Calculated properties

Compound & Space group & Case & Theory & Remark & Result & observed \\
\hline
Sc$_{6}$NiZn$_{5}$ & Cmmm, orthorhombic & - & PBEsol & - & volume 17 Å³/atom & - \\
Mn$_{7}$Fe & Fm-3m, cubic & - & TM & doubtful & density of states within about 0.4 eV of the Fermi level 1.288 states/eV per atom; spin polarisation near the Fermi level 11.12 %; largest spin moment on one atom 1.802 μB & - \\
MgCd$_{2}$O$_{3}$ & Cc, monoclinic & (010) slab, 15.6 Å thick film & LDA & - & ionization energy 5.9 eV & - \\
RhMnSe$_{4}$ & P2/m, monoclinic & nanosheet, 1 layer thick & HSE06 & - & largest spin moment on one atom 3.602 μB & - \\
MgTl$_{2}$SiTe$_{4}$ & I-42m, tetragonal & (100) slab, 16.7 Å thick film & LDA & - & electron affinity 4.9 eV & - \\
Li$_{3}$SmBi$_{2}$ & P-3m1, trigonal & (10-10) slab, 4.1 Å thick film & PBEsol & - & net magnetic moment 0.9 μB/atom & - \\
tantalum disilicide & P3$_{2}$12, trigonal & substitutional Mn on the Ta site, substituted fraction x = 1/9 & SCAN+rVV10 & doubtful: it includes the strain energy of another functional's geometry & substitution energy 1.5 eV & - \\
Co$_{3}$Ni & P6$_{3}$/mmc, hexagonal & (0001) slab, 7.9 Å thick film & r2SCAN & - & density of states within about 0.2 eV of the Fermi level 0.768 states/eV per atom; spin polarisation near the Fermi level -67.46 %; largest spin moment on one atom 1.909 μB & - \\
Hf2TiSiC4 & P3m1 & (11-20) surface, 5.1 Å film & PBEsol & - & ionization energy 3.3 eV & - \\
LaMnSiN & P4/nmm & neutral B interstitial, 32-atom cell, from the pure elements & r2SCAN & - & formation energy 0.0 eV & - \\
Al$_{2}$BPAs$_{2}$ & P3m1, trigonal & (11-20) slab, 3.7 Å thick film & PBEsol & - & mean distance to the nearest neighbour 2.165 Å; distance between the film's outermost nuclei 2.598 Å; shortest distance between two atoms 1.880 Å & - \\
molybdenum phosphide & I4$_{1}$md, tetragonal & (110) slab, 5.6 Å thick film & BEEF-vdW & doubtful: it includes the strain energy of another functional's geometry & surface energy 2.1 J/m2 & - \\
HCrO$_{2}$ & Pc, monoclinic & substitutional Mn on the Cr site, substituted fraction x = 1/12 & LDA & - & net spin moment of the cell 0.998 μB; largest spin moment on one atom 3.352 μB & - \\
La$_{2}$PuB$_{6}$C$_{3}$ & R-3m, rhombohedral & - & SOGGA & not the ground state & formation energy -0.4 eV/atom & - \\
ordered PbSnS$_{1.5}$Te$_{0.5}$ & P-1, triclinic & neutral antisite S on the Pb sublattice, 32-site supercell, all Δμ = 0 relative to the elemental phases & PET-OMAD-S (machine-learned potential) & - & formation energy 1.8 eV & - \\
RbSb & P2$_{1}$/c, monoclinic & substitutional S on the Sb site (8-fold site), substituted fraction x = 1/16 & HSE06 & - & substitution energy -0.4 eV & - \\
HfNb3CN2 & Imm2 & (010) surface, 11.1 Å film & r2SCAN & - & density of states within about 0.2 eV of the Fermi level 0.434 states/eV per atom & - \\
Mn$_{3}$B$_{4}$ & Immm, orthorhombic & - & N12 & doubtful: it includes the strain energy of another functional's geometry & formation energy -0.6 eV/atom & formation enthalpy -236.4 kJ/mol, or -0.35 eV/atom (orthorhombic, 298 K) \\
BaSrRhGe & R3m, rhombohedral & (11-20) slab, 8.6 Å thick film & HSE06 & - & density of states within about 0.2 eV of the Fermi level 0.502 states/eV per atom & - \\
LaZrSi & P4/nmm, tetragonal & - & SCAN+rVV10 & - & density of states within about 0.4 eV of the Fermi level 1.102 states/eV per atom & - \\
Ba$_{2}$SrV$_{3}$O$_{9}$ & P-3m1, trigonal & - & HSE06 & doubtful & largest spin moment on one atom 1.034 μB & - \\
V$_{2}$Mo$_{13}$ & P-1, triclinic & (001) slab, 12.7 Å thick film & HSE06 & doubtful: it includes the strain energy of another functional's geometry & surface energy 3.6 J/m2 & - \\
CaBe2N2 & I4/mcm & - & LDA & doubtful: it includes the strain energy of another functional's geometry & formation energy -1.3 eV/atom & - \\
MgTa$_{2}$S$_{4}$ & Imm2, orthorhombic & substitutional Sb on the S site (4-fold site), substituted fraction x = 1/20 & PET-MAD-S 1.6 (machine-learned potential) & - & substitution energy 2.9 eV & - \\